We ran DFT-PBEsol on the (110) surface of Rh4PtGa5 [P4/mmm] (8.3 Å film) and found that its DOS near E<sub>F</sub> (about ±0.2 eV) is 0.471 states/eV per atom.
When MgCo2B2 [I4/mmm] is calculated with DFT (LDA), the DOS near E<sub>F</sub> (about ±0.2 eV) is 0.277 states/eV per atom.
We ran BEEF-vdW on TiNbMoZn(110) [P4mm] (t<sub>film</sub> = 4.6 Å) and found that its DOS near E<sub>F</sub> (about ±0.2 eV) is 1.105 states/eV per atom.
When Nb<sub>3</sub>Si<sub>2</sub>(101) [P4/mbm] (t<sub>film</sub> = 10.8 Å) is calculated with DFT-r2SCAN, the DOS near E<sub>F</sub> (about ±0.2 eV) is 0.529 states/eV per atom.
We ran HISS on CrRh<sub>2</sub>Te<sub>4</sub>(001) [C2/m] (t<sub>film</sub> = 5.9 Å) and found that its DOS near E<sub>F</sub> (about ±0.2 eV) is 0.275 states/eV per atom, its electron spin polarization in an energy window around E<sub>F</sub> is 89.95 % and its maximum spin magnetic moment on a single atom is 3.452 μB.
When VIrCuGa(110) [F-43m] (t<sub>film</sub> = 14.7 Å) is calculated with DFT-PBEsol, the DOS near E<sub>F</sub> (about ±0.2 eV) is 0.519 states/eV per atom, the electron spin polarization in an energy window around E<sub>F</sub> is -2.03 % and the maximum spin magnetic moment on a single atom is 1.223 μB.
We ran OFR2 on Zr<sub>6</sub>Ga<sub>2</sub>Al(10-10) [P-62m] (t<sub>film</sub> = 19.5 Å) and found that its DOS near E<sub>F</sub> (about ±0.2 eV) is 1.351 states/eV per atom.
When the (110) surface of Au7Ag2In2 [C2/m] (18.6 Å film) is calculated with DFT-r2SCAN, the DOS near E<sub>F</sub> (about ±0.2 eV) is 0.284 states/eV per atom.
When RuRh2Co [P4/mmm] is calculated with PBEsol+SOC, the DOS near E<sub>F</sub> (about ±0.2 eV) is 1.180 states/eV per atom, the maximum spin magnetic moment on a single atom is 1.611 μB and the max. abs. orbital moment on a single atom is 0.088 μB.
When CuFeSb(100) [P4/nmm] (t<sub>film</sub> = 9.6 Å) is calculated with DFT-HSE06, the DOS near E<sub>F</sub> (about ±0.2 eV) is 0.202 states/eV per atom, the electron spin polarization in an energy window around E<sub>F</sub> is 13.93 % and the maximum spin magnetic moment on a single atom is 3.213 μB.
We ran DFT-PBEsol on Pt<sub>3</sub>Cu<sub>4</sub>(100) [I4/mmm] (t<sub>film</sub> = 5.5 Å) and found that its DOS near E<sub>F</sub> (about ±0.2 eV) is 0.832 states/eV per atom.
We ran DFT-HSE06 on the (100) surface of Ru3Rh [Imm2] (6.7 Å film) and found that its DOS near E<sub>F</sub> (about ±0.2 eV) is 0.709 states/eV per atom.